When BN (F-43m) is measured, the band gap is 6.0 eV (cubic (zincblende), indirect).
Task: estimate the HSE06 hybrid DFT result for BN in F-43m.
Answer: theoretical E_g 5.80 eV

Q: What does r2SCAN meta-GGA give for a (01-12) slab of In3SnGeSbAs2 in R3m?
A: The E_surf is 0.68 J m-2.

Q: What does r2SCAN+rVV10 give for InSnSb in P3m1?
A: The formation enthalpy is -0.02 eV/atom.

Q: What does r2SCAN+U give for Lu4FeSbO10 in Pm?
A: The magnetization M is 0.00 μB per atom.

Task: estimate the r2SCAN meta-GGA result for Fe4RhPd in P3m1.
Answer: elastic shear modulus 65 GPa and Young's modulus of elasticity 176 GPa

Q: What does r2SCAN+rVV10 give for Li10Ca9B48Te2F10 in P4/mmm (no spin)?
A: The formation enthalpy is -1.17 eV/atom.

Q: What does DFT (PBEsol) give for MnNi3 in P63/mmc?
A: The D_calc is 8.93 g/cm³, the decomposition energy (negative if stable) is 32 meV atom⁻¹ and the total DOS at the Fermi energy is 1.32 per eV per atom.

Q: What does DFT (PBEsol) give for Lu2FeCoC2 in P42/mcm?
A: The formation enthalpy is -0.33 eV/atom.

Task: estimate the r2SCAN+U result for SrBiCoSbO6 in Pc.
Answer: largest site-resolved magnetic moment 2.61 μ_B and energy gain of the FM state over the most stable alternative spin configuration -8 meV per magnetic atom

Task: estimate the r2SCAN meta-GGA result for BeGa2O4 in Fd-3m.
Answer: D_calc 5.62 g/cm³ and atomization energy per atom 5.22 eV/atom

Task: estimate the DFT (PBEsol) result for Mn2Ga in I4/mmm.
Answer: bulk modulus 199 GPa

Q: What does r2SCAN+rVV10 give for CaCdVO3Te in P21?
A: The D_calc is 5.13 g/cm³, the decomposition energy (negative if stable) is 80 meV atom⁻¹, the atomization energy per atom is 5.06 eV/atom and the total DOS at the Fermi energy is 0.10 per eV per atom.